DFT results

* BaCa₂Cd in Cmcm: r²SCAN-L (remark: doubtful: it includes the strain energy of another functional's geometry) ΔEf -0.17 eV per atom
* FePt3Cu2 in P4/mmm: HSE12s magnetic moment per atom 0.73 μB per atom
* YGe3O6H3 in R3m, on the lattice of ScGe3O6H3: B3LYP calculated VBM–CBM gap 3.58 eV
* Ag₅Au₂ in I4/mmm: r²SCAN+SOC ΔEf -0.02 eV per atom
* Ta₃MoSe₈ in Imm2: r²SCAN+D3(BJ) cell length a 3.417 Å, unit-cell parameter b 25.82 Å, c-axis length 5.927 Å, density 8.067 g/cm3, nearest-neighbor distance averaged over all atoms 2.571 Å, distance from molybdenum to the closest atom in its first coordination shell 2.553 Å
* Mg₂Zn₅O₇ in Imm2, Imm2 ordering, 48% unlike pairs: PBEsol volume per atom 11.8 Å3/atom
* NaBaHgBi in F4̄3m, biaxial ε∥ = +1.5%, (111) plane: PET-OMAD-S (machine-learned potential) strain energy 2.007 meV per atom, mean biaxial stress (tension positive) 0.650 GPa
* Ti₅Al₁₁ in P4mm, ε_[110] = +1.2%, uniaxial: EAM (force field) volume per atom 16.7 Å3/atom